{"compound": "orthorhombic NaVO2(OH)2", "space_group": "Fdd2", "method": "an optimally tuned hybrid (PBE-based)", "computed direct–fundamental bandgap difference (optimally tuned hybrid functional) [eV]": 0.00, "tuned short-range exact-exchange admixture [%]": 24.3, "spread of the Wannier function used for tuning [Å²]": 1.20}